Simulation summary

Q: What does B3LYP-D4/C-PCM with no outer waters give for aqueous [AsO(C6H4O2)]⁻ (trigonal pyramidal, singlet, ligand bound by 2 phenolic O; ligand, in any protonation state: catecholate)?
A: The vibrational ZPE is 234.4 kJ mol⁻¹ and the CN of As is 3.